amorphous SiO2 with 4.1 OH/nm², reaction O-H* + HfCl4 → O-HfCl3* + HCl at a full inhibitor layer of pivalic acid (bound by tBuCOOH + OH* → C5H9O2* + H2O; 2.8 per nm²), less one molecule per cell,, simulation cell cross-section 1.45 nm²; rev-vdW-DF2//r2SCAN+rVV10 (remark: not checked against measurements; one patch of a glass that a learned potential made; the slab has a lower form); transition-state energy (relative to the separated reactants) -0.40 eV; activation barrier (from the adsorbed state) 0.56 eV; shift of the transition-state energy by the inhibitor (inhibited less uninhibited surface, each at its best site) 0.06 eV; reaction energy (from the separated reactants to the adsorbed products) -0.75 eV; reaction energy (from the separated reactants to the separated products) -0.35 eV